First-principles data

* stishovite (SiO2), (110) slab, 14.8 Å thick layer: non-SCC DFTB (tight binding) surface energy per unit area 0.7 J/m2 [observed: SiO2 (amorphous): mean surface energy 0.259 J/m² (296 K, heat of solution)]
* HfTiN (Cmmm), (010) surface, 11.2 Å film: PBE (remark: doubtful: it includes the strain energy of another functional's geometry) surface energy per unit area 2.6 J/m2
* O3-NaCoO2 (R-3m), (11-20) slab, 5.9 Å thick layer: MACE-MPA-0 (machine-learned potential) surface energy per unit area 0.9 J/m2
* ZrGeSi (C2/c), (001) surface, 6.8 Å film: PBEsol surface energy per unit area 1.8 J/m2
* orthorhombic SrPtIn2 (Cmcm), (001) slab, 7.9 Å thick layer: WC (remark: doubtful: it includes the strain energy of another functional's geometry) surface energy per unit area 1.1 J/m2
* 4H hexagonal Ag, (0001) slab, 4.7 Å thick layer: LDA (VWN) (remark: doubtful: it includes the strain energy of another functional's geometry) surface energy per unit area 1.2 J/m2 [observed: Ag (Fm-3m): mean surface energy 1.14 J/m²]
* trigonal Cs2NaBr3 (P-3m1), (11-20) slab, 7.1 Å thick layer: PBE (remark: doubtful: it includes the strain energy of another functional's geometry) surface energy per unit area 0.1 J/m2
* cubic PbGe (F-43m), (110) slab, 11.4 Å thick layer: PBE surface energy per unit area 0.5 J/m2
* rhombohedral ordered In0.4Ga0.2Al0.4As (R3m), (11-20) slab, 6.2 Å thick layer: PBEsol surface energy per unit area 0.7 J/m2
* orthorhombic ordered Hf0.5Zr0.5O2 (Pmmn), (100) slab, 7.1 Å thick layer: SevenNet-l3i5 (machine-learned potential) surface energy per unit area 0.9 J/m2
* monoclinic MgZn2S3 (Cm), (010) slab, 17.2 Å thick layer: CHGNet 0.3.0 (machine-learned potential) surface energy per unit area 0.4 J/m2
* tetragonal ordered In0.5Al0.5P (P-4m2), (100) slab, 18.0 Å thick layer: r2SCAN surface energy per unit area 0.8 J/m2
* orthorhombic W2MoGe2Si4 (Imm2), (010) slab, 19.6 Å thick layer: SevenNet-l3i5 (machine-learned potential) surface energy per unit area 2.1 J/m2
* delta1-MoN, (11-20) slab, 7.2 Å thick layer: r2SCAN (remark: doubtful: it includes the strain energy of another functional's geometry) surface energy per unit area 2.1 J/m2
* tetragonal TaTe4 (P4/mcc), (110) slab, 13.8 Å thick layer: PET-OMAD-S (machine-learned potential) surface energy per unit area 0.2 J/m2
* γ-MoC (P-6m2), (11-20) slab, 8.7 Å thick layer: PBEsol surface energy per unit area 3.8 J/m2
* monoclinic ordered AlP0.5As0.5 (Cm), (010) slab, 4.0 Å thick layer: SevenNet-0 (machine-learned potential) surface energy per unit area 0.6 J/m2
* trigonal ordered Cd0.25Zn0.75O (P3m1), (11-20) slab, 6.7 Å thick layer: MACE-MPA-0 (machine-learned potential) surface energy per unit area 0.7 J/m2
* trigonal MgAl2 (P-3m1), (0001) slab, 14.3 Å thick layer: LDA (remark: doubtful: it includes the strain energy of another functional's geometry) surface energy per unit area 1.1 J/m2
* RuIrNiCu (Pmm2), (110) surface, 6.5 Å film: PET-OMat-S (machine-learned potential) surface energy per unit area 2.0 J/m2
* trigonal In2GaTe2Se (P3m1), (11-20) slab, 6.3 Å thick layer: PBEsol surface energy per unit area 0.4 J/m2
* trigonal Ga2AlAs3 (P3m1), (11-20) slab, 4.1 Å thick layer: SCAN (remark: doubtful: it includes the strain energy of another functional's geometry) surface energy per unit area 0.6 J/m2
* purple plague (Al2Au) (Fm-3m), (111) surface, 17.3 Å film: EAM (force field) surface energy per unit area 0.7 J/m2
* tetragonal Ca2Au2Pb (P4/mbm), (100) slab, 7.9 Å thick layer: LDA surface energy per unit area 1.2 J/m2
* orthorhombic ordered Hf0.5Ti0.5Si2 (Amm2), (010) slab, 3.6 Å thick layer: optB88-vdW (remark: doubtful: it includes the strain energy of another functional's geometry) surface energy per unit area 2.1 J/m2
* rhombohedral Li2NbBiO6 (R-3), (11-20) slab, 7.8 Å thick layer: PBEsol surface energy per unit area 1.1 J/m2
* cuprite Cu2O, (111) slab, 7.5 Å thick layer: SevenNet-0 (machine-learned potential) surface energy per unit area 0.7 J/m2
* rhombohedral ordered Mg0.2Zn0.8S (R3m), (11-20) slab, 7.8 Å thick layer: PBE surface energy per unit area 0.4 J/m2
* orthorhombic Re2RuPtSi2 (Pmn2_1), (100) slab, 7.9 Å thick layer: PBEsol surface energy per unit area 2.7 J/m2
* hexagonal MoRu3 (P6_3/mmc), (0001) slab, 8.6 Å thick layer: PET-MAD-S 1.6 (machine-learned potential) surface energy per unit area 2.5 J/m2
* orthorhombic BaAg2SnS4 (I222), (010) slab, 10.7 Å thick layer: WC (remark: doubtful: it includes the strain energy of another functional's geometry) surface energy per unit area 0.3 J/m2
* tetragonal PbF2 (P4_12_12), (001) slab, 6.0 Å thick layer: PBEsol surface energy per unit area 0.3 J/m2